## pair of neutral Pd and W atoms in vacuum, lowest electronic state found, relative to the separate atoms
scalar-relativistic LDA results
remark: not checked against measurements; lacks spin-orbit coupling, which matters here
E_int at R = 1.8 Å: 0.337 eV
E_int at R = 2 Å: -2.673 eV
E_int at R = 2.2 Å: -3.459 eV

## pair of neutral Cu and Hf atoms in vacuum, lowest electronic state found, relative to the separate atoms
scalar-relativistic MP2 results
remark: not checked against measurements
E_int at R = 0.35 Å: 7440.3 eV
E_int at R = 0.8 Å: 400.7 eV
E_int at R = 0.9 Å: 233.0 eV

## pair of neutral Sr and Tl atoms in vacuum, lowest electronic state found, relative to the separate atoms
scalar-relativistic MP2 results
remark: not checked against measurements
E_int at R = 1 Å: 275.4 eV

## pair of neutral Kr and Tl atoms in vacuum, lowest electronic state found, relative to the separate atoms
scalar-relativistic CCSD(T) results
remark: not checked against measurements; lacks spin-orbit coupling, which matters here
E_int at R = 3 Å: 0.184 eV
E_int at R = 3.25 Å: 0.043 eV
E_int at R = 3.5 Å: -0.011 eV

## pair of neutral Y and Tc atoms in vacuum, lowest electronic state found, relative to the separate atoms
scalar-relativistic CCSD(T) results
remark: not checked against measurements
E_int at R = 0.4 Å: 4890.7 eV
E_int at R = 0.45 Å: 3444.8 eV
E_int at R = 0.5 Å: 2465.5 eV
E_int at R = 0.7 Å: 823.3 eV
E_int at R = 0.8 Å: 505.5 eV
E_int at R = 0.9 Å: 307.5 eV

## pair of neutral Au and Pb atoms in vacuum, lowest electronic state found, relative to the separate atoms
scalar-relativistic r2SCAN results
remark: not checked against measurements
E_int at R = 0.45 Å: 8371.4 eV
E_int at R = 0.5 Å: 5839.2 eV
E_int at R = 0.6 Å: 3090.8 eV
E_int at R = 0.7 Å: 1757.9 eV
E_int at R = 0.8 Å: 1040.7 eV
E_int at R = 0.9 Å: 637.6 eV

## pair of neutral Rb and Te atoms in vacuum, lowest electronic state found, relative to the separate atoms
scalar-relativistic MP2 results
remark: not checked against measurements
E_int at R = 2.6 Å: -1.062 eV

## pair of neutral Ti and Pt atoms in vacuum, lowest electronic state found, relative to the separate atoms
scalar-relativistic LDA results
remark: not checked against measurements
E_int at R = 0.3 Å: 9596.2 eV
E_int at R = 0.35 Å: 6414.0 eV
E_int at R = 0.4 Å: 4386.7 eV
E_int at R = 0.45 Å: 3078.1 eV
E_int at R = 0.5 Å: 2220.1 eV
E_int at R = 0.6 Å: 1225.4 eV

## an isolated pair of neutral H and K atoms, lowest electronic state found, relative to the separate atoms
scalar-relativistic ωB97M-V results
remark: not checked against measurements
E_int at R = 0.6 Å: 42.55 eV
E_int at R = 0.7 Å: 26.71 eV
E_int at R = 0.8 Å: 17.70 eV
E_int at R = 0.9 Å: 12.27 eV
E_int at R = 1 Å: 8.451 eV
E_int at R = 1.1 Å: 5.756 eV

## an isolated pair of neutral C and Al atoms, lowest electronic state found, relative to the separate atoms
scalar-relativistic ωB97M-V results
remark: not checked against measurements
E_int at R = 0.3 Å: 867.0 eV
E_int at R = 0.35 Å: 608.7 eV
E_int at R = 0.4 Å: 434.5 eV
E_int at R = 0.45 Å: 315.1 eV
E_int at R = 0.5 Å: 232.4 eV
E_int at R = 0.6 Å: 133.2 eV

## pair of neutral Ar and Hf atoms in vacuum, lowest electronic state found, relative to the separate atoms
scalar-relativistic r2SCAN results
remark: not checked against measurements
E_int at R = 0.3 Å: 7536.2 eV
E_int at R = 0.35 Å: 5028.0 eV
E_int at R = 0.4 Å: 3474.3 eV
E_int at R = 0.45 Å: 2440.0 eV
E_int at R = 0.5 Å: 1743.3 eV
E_int at R = 0.6 Å: 953.0 eV

## isolated neutral Ge–Ge atom pair, lowest electronic state found, relative to the separate atoms
scalar-relativistic Hartree-Fock results
remark: not checked against measurements
E_int at R = 0.6 Å: 902.0 eV
E_int at R = 0.7 Å: 532.5 eV
E_int at R = 0.8 Å: 300.7 eV
E_int at R = 0.9 Å: 173.9 eV
E_int at R = 1 Å: 105.0 eV
E_int at R = 1.1 Å: 65.80 eV

## pair of neutral Al and As atoms in vacuum, lowest electronic state found, relative to the separate atoms
scalar-relativistic CCSD(T) results
remark: not checked against measurements
E_int at R = 0.2 Å: 8196.4 eV
E_int at R = 0.25 Å: 5140.9 eV
E_int at R = 0.3 Å: 3361.1 eV
E_int at R = 0.35 Å: 2272.2 eV
E_int at R = 0.4 Å: 1591.1 eV
E_int at R = 0.45 Å: 1154.2 eV

## pair of neutral Al and Ti atoms in vacuum, lowest electronic state found, relative to the separate atoms
scalar-relativistic Hartree-Fock results
remark: not checked against measurements
E_int at R = 1.6 Å: 8.366 eV
E_int at R = 1.8 Å: 4.206 eV
E_int at R = 2 Å: 1.967 eV
E_int at R = 2.2 Å: 0.786 eV

## pair of neutral Be and Zr atoms in vacuum, lowest electronic state found, relative to the separate atoms
scalar-relativistic Hartree-Fock results
remark: not checked against measurements
E_int at R = 1.4 Å: 8.135 eV
E_int at R = 1.5 Å: 6.189 eV
E_int at R = 1.6 Å: 4.399 eV
E_int at R = 1.8 Å: 2.043 eV
E_int at R = 2 Å: 0.737 eV
E_int at R = 2.2 Å: 0.088 eV

## pair of neutral N and Rb atoms in vacuum, lowest electronic state found, relative to the separate atoms
scalar-relativistic r2SCAN results
remark: not checked against measurements
E_int at R = 0.45 Å: 763.8 eV
E_int at R = 0.5 Å: 567.7 eV
E_int at R = 0.6 Å: 332.9 eV
E_int at R = 0.7 Å: 202.2 eV
E_int at R = 0.8 Å: 121.8 eV
E_int at R = 0.9 Å: 72.51 eV